Simulation summary

crystal & space group & case & theory & result \\
\hline
ZrHf₂C₂ & #71 & - & PET-MAD-S 1.6 (machine-learned potential) & lowest zone-center optical phonon frequency (negative if imaginary) 147.0 cm⁻¹ \\
Sn₂Si₃ & #44 & pressurized to 4.5 GPa & GGA-PBEsol & lowest zone-center optical phonon frequency (negative if imaginary) 27.65 cm⁻¹ \\
Y₂Pt₂Sn & #71 & - & GGA-PBEsol & lowest zone-center optical phonon frequency (negative if imaginary) 67.93 cm⁻¹; EPC constant λ 0.418; mean free path le of conduction electrons at room temperature 5.138 nm \\
CsKO2Cl & Cm & - & SevenNet-0 (machine-learned potential) & lowest zone-center optical phonon frequency (negative if imaginary) 62.15 cm⁻¹ \\